First-principles data

Formula  Symmetry  Case  Method  Result
cubic H6IrPbRb  No. 216  -  GGA-PBEsol  mean electron effective mass 0.57 electron masses
Ta2Nb2Pt  Cm  -  GGA-PBEsol  formation energy -0.27 eV per atom
triclinic AlGaMgS2SeTe  No. 1  +1.6% biaxial strain in the (001) plane, other dimensions held  HSE12  theoretical smallest direct gap 3.242 eV; energy relative to the unstrained cell 3.392 meV/atom; mean in-plane stress, positive in tension 1.287 GPa
orthorhombic CdSnSrZn2  No. 44  -  r²SCAN+rVV10+SOC  density of states within about 0.2 eV of the Fermi level 0.349 states/eV per atom